Computed values

| crystal | space group | system | functional | remark | result |
|---|---|---|---|---|---|
| monoclinic zirconia | #14 | Os dopant on a Zr site, charge +3, spin 1/2, about C1 symmetry, nucleus: O with 1 Os at 1.94 Å and 3 Zr at 2.28 to 2.49 Å, 1.94 Å from the atom with the most spin | HSE06 | - | principal ¹⁷O hyperfine value (smallest in size) 7.99 MHz; principal ¹⁷O hyperfine value (middle in size) 11.7 MHz; principal ¹⁷O hyperfine value (largest in size) -38.4 MHz; core-polarization part of the isotropic ¹⁷O hyperfine coupling 10.6 MHz |
| (101) face of α-cristobalite (SiO2) bearing 4.9 single silanols (≡Si–OH) per square nanometre | - | reaction O-BMe2* + NH3 → O-BMe(NH2)* + CH4 (co-reactant's ligand exchange; following O-H* + BMe3 → O-BMe2* + CH4; the grafted B is bonded to one O of the surface), 1.63 nm² cell | r²SCAN+rVV10 | - | lower bound on the transition state's imaginary frequency 765 cm-1 |
| a-InGaZnO (In:Ga:Zn = 3:1:2) | - | O atom (neighbours Zn at 2.04 Å (which has 5 O), In at 2.10 Å (5 O), In at 2.18 Å (5 O), In at 2.28 Å (5 O); 2.36 Å from the defect) at an O vacancy (charge +2; the missing O was bonded to 4 In; nearest metals In at 2.3 Å, In at 2.4 Å, In at 2.5 Å, In at 2.6 Å and Ga at 3.5 Å) | r²SCAN with a full core hole | such values missed their lab check; a learned potential made the glass | shift of the onset of the O K-edge absorption (relative to the same atom without the defect) -0.24 eV; shift of the centroid of the O K-edge absorption (relative to the same atom without the defect) -0.14 eV |
| bare AlN (10-10) substrate | - | N atom (bonded to 2 C and Hf) of adsorbed HfCp(NMe2)3 (with a ligand detached from its metal), coverage 0.59 per nm² | HSE06 ΔSCF on r²SCAN+rVV10 geometries | its lab check passed, but had no case like this; partly dissociated, with a bond stretched by over 18%; at best metastable, as a reacted form is lower | core-level N 1s binding-energy shift (relative to the substrate's own line) 1.96 eV |
| reaction Cu(hfac)(vtms)* → Cu(hfac)* + vtms* on Al-terminated θ-CuAl2(001) precovered with 13.7 H per nm² | - | 1.83 nm² cell, hfac: hexafluoroacetylacetonate, vtms: vinyltrimethylsilane, SiC5H12 | rev-vdW-DF2 | this method missed its lab check on clean surfaces' barriers; the barrier may be far too high, as the path may not begin at the reactant's lowest pose; the saddle has no imaginary mode on a rigid slab; the surface itself rearranges; the layer rearranges into a higher form than its reference, and a lower one may exist; may include a further rebuilding of the surface; further bonds break past the saddle | energy of the transition state relative to the gas-phase reactant -1.34 eV |
| the reaction Ni(Me-amd)2* → Ni(CH3NC(CH3)NCH2)(Me-amd)* + H* on Ni/Si-terminated NiSi(111) precovered with 2.6 Si per nm² | - | 1.54 nm² cell, Me-amd: N,N'-dimethylacetamidinate | harmonic transition-state theory on rev-vdW-DF2 | this method missed its lab check on clean surfaces' barriers; the saddle has no imaginary mode on a rigid slab; DFT didn't follow the whole path; may be too fast, as any rise to the separated fragments isn't counted | log10 of the reaction probability per collision from the gas (300 °C) 0.0 |
| Ti-site Si in amorphous Ti42Si8N50 | - | mean over sites | RPBE on r²SCAN geometries | not checked against measurements; a learned potential made the glass; only 2 sites gave a value; sites were chosen for an easy hop of the host's atom | binding energy to a neighbouring Ti vacancy (positive if they attract) 0.56 eV |
| F dopant at the O site of amorphous Ga-Zn-O with cation ratio Ga:Zn = 5:1 | - | at an O site originally bonded to Ga at 1.84 Å, Ga at 1.86 Å, Zn at 2.03 Å, Fermi level at the conduction band minimum, against ½F2 and ½O2 | HSE06 (relaxed in HSE06) | a learned potential made the glass; not checked against measurements; one site in one model; it settled at another place or with other bonds | formation energy (charge +1) 0.12 eV |
| cubic calcium fluoride | - | Na-vacancy pair (Na_Ca–v_Ca), in the lowest form on its migration path | r2SCAN | the pair may not be bound; not checked against measurements | lowest principal value of the elastic dipole (positive if it expands the crystal) (charge -3, Fermi level at the valence band top) 13.3 eV; middle principal value of the elastic dipole (positive if it expands the crystal) (charge -3, Fermi level at the valence band top) 13.4 eV; highest principal value of the elastic dipole (positive if it expands the crystal) (charge -3, Fermi level at the valence band top) 13.4 eV |
| RuSi | Pm-3m | Be on Si's site | r2SCAN | not checked against measurements; may not be converged with the cell's size | solution energy (against bulk Be and bulk Si) -0.53 eV |
| Ta3N5 (amorphous) | - | one Ar atom, at one cell's bottleneck, centred 1.65 Å from the nearest atom of the undisturbed glass, closest contact Ar to N 2.61 Å | r²SCAN on r²SCAN+rVV10 geometries | not checked against measurements; a learned potential made the glass; bonds of the glass change; what the saddle joins is unconfirmed; the barrier is only a lower bound for its path; a lower path may be missing | barrier to permeation (highest point of the easiest path through the glass, relative to the free gas) 5.96 eV; barrier to diffusion (highest point of the easiest path through the glass, relative to the lowest site) 3.78 eV |
| Rh | Fm-3m | free-standing 3.95 nm thick (111) film, 18 atomic layers | RPBE on rescaled r²SCAN geometries | not checked against measurements | excess energy over the bulk crystal (0 K) 0.079 eV/atom; excess energy per nominal surface area (0 K) 1.78 J/m² |